Compound	Space group	System	Theory	Remark	Result
hexagonal lanthanum oxide	-	lanthanum vacancy diffusion, ion charge: 3, path: the easiest	r2SCAN on a learned potential's paths	-	migration barrier 2.13 eV
BN	F-43m	C migration by the vacancy mechanism, zinc-blende, on N's site, paired with a vacancy of N, charge 0	DFT-r2SCAN	-	migration barrier (in all three dimensions) 7.31 eV; top of the highest hop in which the guest moves 6.89 eV
zinc-blende indium phosphide	-	interstitial carbon diffusion, q = 0, unpaired electrons: 2	CCSD(T) embedded in RPA+	If the spin changes on the way, to 0 unpaired electrons, the barrier in r2SCAN could be as low as 1.05 eV; If the spin changes on the way, to 0 unpaired electrons, the barrier in HSE06 could be as low as 1.12 eV; The region's orbitals weren't clearly set apart from the rest in both structures, so the two regions may not be alike; The program warned of embedding_orbital_count_uncertain	migration barrier (in all three dimensions) 1.26 eV
inverse spinel zinc orthostannate	Imma, No. 74	oxygen vacancy diffusion, ion charge: -2, path: the easiest	r2SCAN on a learned potential's paths	-	migration barrier 1.13 eV
bulk 2H-molybdenum disulfide	-	diffusion of the O_{S}-V_{S} complex, q = 0	CCSD(T) embedded in RPA+	At the highest saddle the closed shell isn't the lowest electronic state; If the spin changes on the way, to 2 unpaired electrons, the barrier in r2SCAN could be as low as 2.74 eV; If the spin changes on the way, to 2 unpaired electrons, the barrier in HSE06 could be as low as 2.54 eV; The program warned of gap_may_close; The region's orbitals weren't clearly set apart from the rest in both structures, so the two regions may not be alike; The program warned of embedding_orbital_count_uncertain and gap_may_close; this method missed its lab check	migration barrier (within the (0 0 1) plane) 2.93 eV
Cu₂CoSnS₄ (copper cobalt tin sulfide)	I4̄2m, No. 121	copper vacancy diffusion, ion charge: 1, path: the easiest	HSE06 on a learned potential's paths	-	migration barrier 1.05 eV
wurtzite zinc oxide	-	interstitial arsenic diffusion, q = +3	DFT-r2SCAN	In r2SCAN a form with the displaced host atom further from the guest, or the host further rearranged, lies up to 0.4 eV below the lowest compact form; this method missed its lab check	migration barrier (within the (0 0 1) plane) 0.90 eV
garnet YAG	-	interstitial tin diffusion, q = +2	DFT-HSE06	-	migration barrier (in all three dimensions) 0.83 eV